{"compound": "Al2TiO5 (aluminum titanium oxide)", "space_group": "Pnnm, orthorhombic", "system": "(010) in-plane biaxial strain of +3%, no out-of-plane cell relaxation", "method": "PET-MAD-S 1.6 (machine-learned potential)", "E_strained − E_unstrained [meV atom⁻¹]": 22.17, "half-trace of the in-plane stress tensor (compression negative) [GPa]": 9.570}